| crystal | space group | case | method | result |
|---|---|---|---|---|
| As2GeSc6Te3 | C2/m | - | r2SCAN meta-GGA | absorption of a small sphere in water (400 to 700 nm) 13 μm²/μm³; absorption of a small sphere in water (700 to 1350 nm) 6.1 μm²/μm³ |
| CaMg3Zn4 | Pmma | - | r2SCAN meta-GGA | mean Bader charge (Ca) 1.31 e; mean Bader charge (Mg) 1.41 e; mean Bader charge (Zn) -1.38 e |
| Ba2GeO6Sc | Fm-3m | - | HSE06 hybrid DFT | computed band gap 0.00 eV |
| Y3RuSi3 | C2/m | - | r2SCAN meta-GGA | log moment slope with log volume -0.50; hydrostatic bulk modulus 103 GPa |
| Pt3Cu3Ga2 | Pmmm | - | r2SCAN meta-GGA | reflectance (450 nm) 55 %; reflectance (550 nm) 58 %; reflectance (633 nm) 62 %; reflectance (650 nm) 63 % |
| Ba3Ca2Au4 | C2/m | - | r2SCAN meta-GGA | plasma frequency 2.32 eV; rms Fermi velocity 2.72 ×10⁵ m/s; resistivity times mean free path 28.8 ×10⁻¹⁶ Ω m²; lowest plasma frequency 2.03 eV; highest plasma frequency 2.50 eV; resistivity times mean free path along best axis 24.9 ×10⁻¹⁶ Ω m² |
| AlEuSn | P63/mmc | 151Eu Mössbauer spectrum | r2SCAN meta-GGA | mean isomer shift against EuF3 -10.3 mm/s |
| Ag3GeS4 | I-42m | - | r2SCAN meta-GGA | mean Bader charge (Ag) 0.49 e; mean Bader charge (Ge) 1.40 e; mean Bader charge (S) -0.72 e |
| C3Hf4P3W2 | C2/c | - | r2SCAN meta-GGA | nearest neighbours (W–C) 2.15 Å; nearest neighbours (Hf–C) 2.27 Å; nearest neighbours (W–P) 2.57 Å |
| Ag2LaSiSn | I4mm | - | r2SCAN meta-GGA | absorption of a small sphere in water (400 to 700 nm) 15 μm²/μm³; absorption of a small sphere in water (700 to 1350 nm) 6.9 μm²/μm³ |
| B2MnMo | Amm2 | - | r2SCAN meta-GGA | resistivity times mean free path along worst axis 33.2 ×10⁻¹⁶ Ω m² |
| AuO6V2 | P-1 | - | r2SCAN+U shifted to the HSE06 gap | refractive index at long wavelengths 2.58; electronic permittivity 6.67; refractive index at 589 nm 2.52; birefringence at long wavelengths 0.869; birefringence at 589 nm 1.114; onset of direct absorption at 1 per μm 1.67 eV |
| Ir2Sc3Y | Pmc21 | - | r2SCAN meta-GGA | states at the Fermi level per eV per atom of its element (Y 4d) 0.95; states at the Fermi level per eV per atom of its element (Sc 3d) 1.12; states at the Fermi level per eV per atom of its element (Ir 5d) 0.19 |
| Ag4La2Mg3 | Cmce | - | r2SCAN meta-GGA | mean Bader charge (La) 1.33 e; mean Bader charge (Mg) 1.35 e; mean Bader charge (Ag) -1.68 e |
| Sc5ZrIn3 | P63/mcm | - | r2SCAN meta-GGA | energy of formation -0.46 eV per atom |
| CuFe2Pd5 | I4/mmm | - | r2SCAN meta-GGA | largest spin moment within a sphere 3.58 μB; best other order less best altermagnet -138 meV per magnetic atom |